SiHOC(CH3)(CHC(CH3)(O)) on Rh(100) by rev-vdW-DF2 (remark: some starts fell apart, so it may be short-lived) → closest C(ads)–Rh(surf) contact 2.11 Å, closest O(ads)–Rh(surf) contact 2.12 Å, closest Si(ads)–Rh(surf) contact 2.41 Å, longest C–C bond in the adsorbed species 1.51 Å, max. C-O bond length (adsorbate) 1.41 Å, O–Si bond length in the adsorbate 1.70 Å